Computed values

When the reaction As-As + HCl → As-Cl + H-As of one molecule with one As-As bond in amorphous As2Se3 (at one 2.55 Å bond picked for a low transition state, with the attacked As bonded to 2 Se and 1 As, and the leaving As to 1 Se and 2 As at angles of 85° and 101° to the bond, in the product) is calculated with r²SCAN+rVV10 (remark: a learned potential made the glass), the atoms-in-molecules (AIM) charge on the As undergoing attack is 0.72 e, the net atomic charge of the leaving As from Bader analysis is 0.47 e, the Bader charge on the Cl atom of the molecule is -0.48 e and the QTAIM charge of the transferred H atom is -0.21 e.